PBEsol run on Ta2Se5 in Cmmm finished: formation energy = -0.36 eV/atom
r2SCAN run on TaNb3 in Cmcm finished: volume = 18.0 Å³/atom
r2SCAN run on K2ZnCl4 in I4/mmm finished: calculated smallest direct gap = 4.291 eV
r2SCAN run on Ga2AlBSb4 in P3m1, -1% biaxial strain in the (0001) plane finished: volume = 25.8 Å³/atom
PET-MAD-S 1.6 (machine-learned potential) run on Hf2IrPtCu2Al2 in P-4m2 (remark: without LO-TO splitting) finished: highest zone-center phonon = 290 cm-1
optB88-vdW run on Ca2CrN2 in C2/m finished: density of states within about 0.2 eV of the Fermi level = 0.365 states/eV per atom
PBEsol run on TaMo in Amm2 finished: electron-phonon coupling constant λ = 0.326, electrons' mean free path at 300 K = 11.21 nm
r2SCAN run on PtRh2 in I4/mmm finished: density of states within about 0.2 eV of the Fermi level = 1.567 states/eV per atom, mean Fermi velocity = 4.298 10⁵ m/s, Drude plasma energy (mean over directions) = 8.637 eV, Drude plasma energy (in the basal plane) = 8.794 eV, Drude plasma energy (along c) = 8.315 eV, resistivity times mean free path, ρλ (mean over directions) = 3.630 10⁻¹⁶ Ω m²